DFT results

We ran DFT-r2SCAN on Ca1 Mg1 Sc1 [P4/nmm] and found that its average partial charge on calcium by Bader partitioning is 0.93 e and its average partial charge on magnesium by Bader partitioning is -1.38 e. We ran r2SCAN+rVV10 on Bi1 Pd1 Sb1 [Pmn2₁] and found that its average partial charge on palladium by Bader partitioning is -0.55 e, its average partial charge on bismuth by Bader partitioning is 0.33 e and its average partial charge on antimony by Bader partitioning is 0.22 e. When Cr1 Ge1 Rh2 [I4/mmm] is calculated with DFT-r2SCAN, the average partial charge on rhodium by Bader partitioning is -0.59 e, the average partial charge on chromium by Bader partitioning is 0.98 e and the average partial charge on germanium by Bader partitioning is 0.20 e. We ran r2SCAN+rVV10 on BaCeAuTeSe2 [Cmcm] and found that its average partial charge on barium by Bader partitioning is 1.45 e, its average partial charge on cerium by Bader partitioning is 1.76 e, its average partial charge on gold by Bader partitioning is -0.34 e, its average partial charge on tellurium by Bader partitioning is -0.77 e and its average partial charge on selenium by Bader partitioning is -1.05 e. When Ge1 Li4 O6 Pb1 [C2] is calculated with DFT-r2SCAN, the average partial charge on lithium by Bader partitioning is 0.90 e, the average partial charge on lead by Bader partitioning is 2.09 e, the average partial charge on germanium by Bader partitioning is 2.46 e and the average partial charge on oxygen by Bader partitioning is -1.36 e. When C₇H₄Ag₃O₅P [P2₁/c] is calculated with r2SCAN+rVV10, the average partial charge on silver by Bader partitioning is 0.66 e, the average partial charge on hydrogen by Bader partitioning is 0.08 e, the average partial charge on carbon by Bader partitioning is 0.12 e, the average partial charge on phosphorus by Bader partitioning is 3.66 e and the average partial charge on oxygen by Bader partitioning is -1.37 e. When Al1 Cu1 Lu1 [P6̄2m] is calculated with DFT-r2SCAN, the average partial charge on lutetium by Bader partitioning is 1.52 e, the average partial charge on copper by Bader partitioning is -1.97 e and the average partial charge on aluminum by Bader partitioning is 0.46 e. When In6 Ir1 Rh5 [P2/m] is calculated with DFT-r2SCAN, the average partial charge on rhodium by Bader partitioning is -0.67 e, the average partial charge on iridium by Bader partitioning is -1.03 e and the average partial charge on indium by Bader partitioning is 0.73 e. When Ir6 Mn1 W5 [Immm] is calculated with DFT-r2SCAN, the average partial charge on tungsten by Bader partitioning is 0.93 e, the average partial charge on manganese by Bader partitioning is 0.79 e and the average partial charge on iridium by Bader partitioning is -0.90 e. When PtIn2I8 [C2/m] is calculated with r2SCAN+rVV10, the average partial charge on platinum by Bader partitioning is 0.00 e, the average partial charge on indium by Bader partitioning is 1.12 e and the average partial charge on iodine by Bader partitioning is -0.28 e. We ran DFT-r2SCAN on Li1 Rb2 Sn4 [P1̄] and found that its average partial charge on rubidium by Bader partitioning is 0.75 e, its average partial charge on lithium by Bader partitioning is 0.86 e and its average partial charge on tin by Bader partitioning is -0.59 e. When Ca2 Co1 F7 [Pnma] is calculated with r2SCAN+U, the average partial charge on calcium by Bader partitioning is 1.71 e, the average partial charge on cobalt by Bader partitioning is 2.01 e and the average partial charge on fluorine by Bader partitioning is -0.78 e.